First-principles data

At the DFT-r2SCAN level, Rh4Zn3Si (space group I4/mmm) shows a DOS at E_F of 0.27 per eV per atom.
At the DFT-r2SCAN level, trigonal Ga2Ta4CN (space group P-3m1) shows a DOS at E_F of 0.28 per eV per atom.
At the r2SCAN+rVV10 shifted to the HSE06 gap level, LaSmNI2Br (space group C2/m) (remark: 4f levels left out) shows a calculated offset of the absorption onset above the band gap of 0.33 eV, an E_onset (direct absorption, α = 10/μm) of 4.04 eV, a direct optical absorption coefficient α at λ = 589 nm of 0.00 per μm and an ideal solar cell efficiency for a 0.5 μm thick absorber with direct absorption only of 6.8 %.
According to r2SCAN+U+rVV10, monoclinic CrMnBr6 (space group C2/m) has a zz component of the Mn electric-field-gradient tensor in its principal axis system of 0.82 ×10²¹ V/m², an EFG asymmetry parameter η at the Mn site of 0.97, a magnitude of the Mn quadrupole coupling constant of 6.55 MHz, a highest NQR transition frequency for Mn of 1.74 MHz, a zz component of the Cr electric-field-gradient tensor in its principal axis system of -0.32 ×10²¹ V/m² and an EFG asymmetry parameter η at the Cr site of 0.78.
According to DFT-r2SCAN, Mg2Ni5ZnB2 (space group P4/mbm) has an interband ε_2 at 0.5 eV of 82, an interband ε_2 at 0.75 eV of 51, an interband ε_2 at 1 eV of 47, an interband ε_2 at 1.25 eV of 28, an interband ε_2 at 1.5 eV of 22 and an interband ε_2 at 2 eV of 16.
According to r2SCAN+rVV10, triclinic C8H8BiCl3N4 (space group P-1) has an elastic constant C44 of 7.5 GPa, an elastic constant C55 of 8.1 GPa, an elastic constant C66 of 9.0 GPa, an elastic constant C14 of -1.7 GPa, an elastic constant C15 of -4.4 GPa and an elastic constant C16 of -4.2 GPa.
At the DFT-r2SCAN level, orthorhombic Y3CmV4O16 (space group C222) shows a μ_Cm of 6.42 μB.
At the r2SCAN+rVV10 level, tetragonal aluminum thiophosphate (AlPS4) (space group P-42c) shows an electron effective mass of 1.30 m0.
According to DFT-r2SCAN, orthorhombic ordered Cs0.5Rb0.5PdO2 (space group Amm2) has a mean Bader basin volume V_Bader of Cs of 36.2 Å3, a mean Bader basin volume V_Bader of Rb of 28.3 Å3, a mean Bader basin volume V_Bader of Pd of 21.0 Å3 and a mean Bader basin volume V_Bader of O of 16.1 Å3.
At the DFT-r2SCAN level, orthorhombic SrSbO2Cl (space group Cmcm) shows an electron effective mass of 0.83 m0.
According to DFT-r2SCAN, tetragonal Al2In2Sr (space group I4/mmm) has an interband ε_2 at 0.5 eV of 21, an interband ε_2 at 0.75 eV of 14, an interband ε_2 at 1 eV of 13, an interband ε_2 at 1.25 eV of 19, an interband ε_2 at 1.5 eV of 23 and an interband ε_2 at 2 eV of 32.
According to DFT-HSE06, K2LaNpS4 (space group P2/m) has a calculated band gap E_g of 1.95 eV.
At the r2SCAN+U level, trigonal PuFeAcO6 (space group P312) shows an E above hull of 104 meV atom⁻¹ and a density of 7.60 g/cm^3.
According to DFT-r2SCAN, CaAu3 (space group Pmmn) has an interband ε_2 at 0.5 eV of 54, an interband ε_2 at 0.75 eV of 33, an interband ε_2 at 1 eV of 24, an interband ε_2 at 1.25 eV of 24, an interband ε_2 at 1.5 eV of 18 and an interband ε_2 at 2 eV of 15.
At the DFT-r2SCAN level, Sc13Zr3 (space group Amm2) shows a μ_0M_s of 0.20 T and a DOS spin polarization at E_F of 9 %.
According to r2SCAN+rVV10, monoclinic NbSe2S (space group P2_1/m) has a calculated band gap E_g of 0.00 eV.
According to r2SCAN+rVV10, monoclinic UTlCl6 (space group C2/m) has a Tl 6s PDOS per atom integrated over occupied states of 2.0, a mean energy of the filled thallium 6s states measured from the valence band edge of -3.64 eV, a Tl 6p PDOS per atom integrated over occupied states of 0.6, a U 6d PDOS per atom integrated over occupied states of 2.5, a U 5f PDOS per atom integrated over occupied states of 2.7 and a mean energy of the filled uranium 5f states measured from the valence band edge of -1.26 eV.
At the DFT-r2SCAN level, monoclinic In3Ag8Ba3 (space group C2/m) shows an elastic constant C44 of 24.4 GPa, an elastic constant C55 of 14.5 GPa, an elastic constant C66 of 16.5 GPa, an elastic constant C15 of -3.0 GPa, an elastic constant C25 of 2.0 GPa and an elastic constant C35 of -2.8 GPa.
At the DFT-r2SCAN level, tetragonal Ir9NiTi2 (space group P4/mmm) shows an interband ε_2 at 3 eV of 28 and an interband ε_2 at 5 eV of 8.0.
At the r2SCAN+rVV10 level, orthorhombic CdBaGeS4 (space group Fdd2) shows an energy offset between the first and second valence bands of 0.00 eV.
At the DFT-r2SCAN level, Ti2V3Ru (space group P63/mmc) shows a lightness in the CIE L*a*b* color space of 80, an a* of 3, a b* of 2 and a CIELAB chroma of 3.
According to DFT-r2SCAN, BaPd2F11 (space group I4/mcm) has a mean Bader basin volume V_Bader of Ba of 24.7 Å3, a mean Bader basin volume V_Bader of Pd of 10.0 Å3 and a mean Bader basin volume V_Bader of F of 15.0 Å3.
At the DFT-r2SCAN level, Hf2Mn2Si2C (space group C2/m) shows a product of resistivity and electron mean free path along the least favourable axis of 30.8 ×10⁻¹⁶ Ω m².
At the DFT-r2SCAN level, MgIrZnSi (space group P-6m2) shows a DOS at E_F of 0.16 per eV per atom.